Computed values

Crystal & Space group & System & Theory & Remark & Result \\
\hline
CaMgAsH & P4/nmm, no. 129 & - & GGA-PBEsol & - & lowest zone-center optical phonon frequency (negative if imaginary) 93.97 cm⁻¹ \\
HPbSeCl & C2/m, no. 12 & +3% (001) biaxial strain, out-of-plane dimension fixed & r2SCAN+rVV10 & - & lowest zone-center optical phonon frequency (negative if imaginary) 29.03 cm⁻¹ \\
Hg$_{6}$SeTe$_{5}$ & P$\bar{4}$m2, no. 115 & - & GGA-PBEsol & - & lowest zone-center optical phonon frequency (negative if imaginary) 17.02 cm⁻¹; κ$_{l}$,avg (300 K) 0.990 W m-1 K-1; κ$_{lat}$ ⊥ c at 300 K 1.026 W m-1 K-1; isotopically pure lattice thermal conductivity κ$_{pure}$ at 300 K, averaged over x, y and z 0.992 W m-1 K-1 \\
TaPd$_{2}$ & Immm, no. 71 & uniaxially strained by -0.75% along [001] & HISS & doubtful: it relaxed to a cell whose proportions differ from the given one's by over 8% & lowest zone-center optical phonon frequency (negative if imaginary) 125.7 cm⁻¹ \\
BaRu$_{2}$BP & I4mm, no. 107 & - & GGA-PBEsol & - & lowest zone-center optical phonon frequency (negative if imaginary) 80.36 cm⁻¹; phonon-limited in-plane resistivity ρ$_{ab}$ at 300 K 16.07 micro-ohm cm; ρ$_{c}$ (phonon-limited, 300 K) 35.03 micro-ohm cm; λ 0.147; conduction-electron mean free path at 300 K 17.87 nm \\
SrZrCu$_{2}$Zn$_{2}$ & P$\bar{3}$m1, no. 164 & - & GGA-PBEsol & - & lowest zone-center optical phonon frequency (negative if imaginary) 73.68 cm⁻¹; phonon-limited in-plane resistivity ρ$_{ab}$ at 300 K 21.96 micro-ohm cm; ρ$_{c}$ (phonon-limited, 300 K) 138.4 micro-ohm cm; λ 0.449; conduction-electron mean free path at 300 K 4.859 nm \\
La$_{2}$FeAlO$_{6}$ & I4/m, no. 87 & +1.5% biaxial strain parallel to (001) & HSE & not the ground state & lowest zone-center optical phonon frequency (negative if imaginary) -100.7 cm⁻¹ \\
KNaTiF$_{6}$ & P312, no. 149 & +3% biaxial strain parallel to (10$\bar{1}$0) & GGA-PBEsol & - & lowest zone-center optical phonon frequency (negative if imaginary) 65.85 cm⁻¹; mean high-frequency relative permittivity 1.992; zero-frequency electronic refractive index (directional average) 1.411 \\